First-principles data

formula & system & theory & remark & average inverse relaxation time for phonon-defect scattering at 2 THz [ns⁻¹] & average inverse relaxation time for phonon-defect scattering at 3 THz [ns⁻¹] & average inverse relaxation time for phonon-defect scattering at 4 THz [ns⁻¹] & average inverse relaxation time for phonon-defect scattering at 6 THz [ns⁻¹] & average inverse relaxation time for phonon-defect scattering at 8 THz [ns⁻¹] & average inverse relaxation time for phonon-defect scattering at 12 THz [ns⁻¹] \\
\hline
4H-SiC & Ba$_{Si}$ defect, 1×10²⁰ cm⁻³ defects of charge -2 on quasi-cubic Si sites of the 4H lattice, ignoring scattering by free carriers & HSE06 (partly with r2SCAN force constants) + T-matrix and Boltzmann transport & the same calculation in r2SCAN missed its lab check on dopants that give free carriers; the defect's scattering is probably a little low; from a small supercell, whose images affect the defect strongly & 6.6 & 920 & 110 & 63 & 140 & 130 \\